Simulation summary

TM gives CoRhNi4Al8 (P2/m) a density of states within about 0.4 eV of the Fermi energy of 0.260 states/eV per atom.
DFT (PBEsol) predicts that MnRh (Pm-3m) (spins up-up-down) has a density of states within about 0.4 eV of the Fermi energy of 0.989 states/eV per atom, a spin polarization near the Fermi level of 12.33 %, a largest local magnetic moment (spin contribution) of 3.401 μ_B and an energy relative to the solution from a ferromagnetic initial guess of 4.169 meV per Mn atom. In the lab, MnRh (tetragonal CuAu (L1_0) type, P4/mmm) shows an ordered moment of 2.3 μB (for Mn, 77 K, neutron diffraction).
DFT (PBEsol) gives Hf6MoCo5 (Immm) (on the lattice of Ti6MoCo5) a density of states within about 0.4 eV of the Fermi energy of 0.703 states/eV per atom.
DFT-LDA gives FeRh2S4 (P-1) a density of states within about 0.4 eV of the Fermi energy of 0.591 states/eV per atom and a largest local magnetic moment (spin contribution) of 0.975 μ_B.
HSE06 hybrid DFT gives HfZrTi2Nb4Ge4 (Amm2) (at 16 GPa) a density of states within about 0.4 eV of the Fermi energy of 0.362 states/eV per atom.
DFT (PBEsol) gives IrCoNi4Al6 (I4mm) a density of states within about 0.4 eV of the Fermi energy of 0.492 states/eV per atom, a Voigt–Reuss–Hill shear modulus of 81.61 GPa, a Hill-averaged Young's modulus of 213.7 GPa, a C11 of 326.7 GPa, a C12 of 73.94 GPa and a C13 of 157.9 GPa.
r2SCAN meta-GGA gives Pu4LaCo3 (I4/mcm) (remark: doubtful) a density of states within about 0.4 eV of the Fermi energy of 1.623 states/eV per atom, a spin polarization near the Fermi level of 59.58 %, a Voigt–Reuss–Hill shear modulus of 9.63 GPa, a Hill-averaged Young's modulus of 27.10 GPa, a C11 of 82.54 GPa and a C12 of 58.92 GPa.
DFT (PBEsol) predicts that Sn9Si7 (P3m1) (-1.5% biaxial strain in the (0001) plane) has a density of states within about 0.4 eV of the Fermi energy of 0.201 states/eV per atom, an energy difference ΔE with respect to the unstrained lattice of 4.452 meV per atom and a mean in-plane stress σ∥ (positive = tensile) of -1.744 GPa.
DFT (PBEsol) predicts that Hf6SiAs2 (P3) has a density of states within about 0.4 eV of the Fermi energy of 0.457 states/eV per atom.
HISS gives CoZr4N5 (I4/m) (no spin) a density of states within about 0.4 eV of the Fermi energy of 0.253 states/eV per atom.
DFT (PBEsol) gives CoCuAgAl3 (I4/mmm) a density of states within about 0.4 eV of the Fermi energy of 0.380 states/eV per atom, a Voigt–Reuss–Hill shear modulus of 52.70 GPa, a Hill-averaged Young's modulus of 140.4 GPa, a C11 of 244.2 GPa, a C12 of 58.79 GPa and a C13 of 124.3 GPa.
r2SCAN meta-GGA gives CoAlGe (P42/mmc) a density of states within about 0.4 eV of the Fermi energy of 0.616 states/eV per atom and an energy difference ΔE with respect to the P4/nmm ordered configuration of -43.69 meV per atom.
vdW-DF-C09 predicts that paramontroseite VO2 (+2% uniaxial strain along [001]) has a density of states within about 0.4 eV of the Fermi energy of 0.515 states/eV per atom, a spin polarization near the Fermi level of 89.40 % and a largest local magnetic moment (spin contribution) of 1.004 μ_B.
BLYP gives UWB4 (Cmmm) (+3% biaxial strain in the (001) plane, other dimensions held) a density of states within about 0.4 eV of the Fermi energy of 0.907 states/eV per atom and a spin polarization near the Fermi level of 28.71 %.
r2SCAN meta-GGA gives Nb2AlW12 (I4/m) a density of states within about 0.4 eV of the Fermi energy of 0.551 states/eV per atom.
DFT (PBEsol) gives Ni12AlAgCu2 (P-1) (+3% biaxial strain in the (010) plane) a density of states within about 0.4 eV of the Fermi energy of 1.357 states/eV per atom, a spin polarization near the Fermi level of -40.90 %, a largest local magnetic moment (spin contribution) of 0.481 μ_B, an energy difference ΔE with respect to the unstrained lattice of 14.22 meV per atom and a mean in-plane stress σ∥ (positive = tensile) of 6.349 GPa.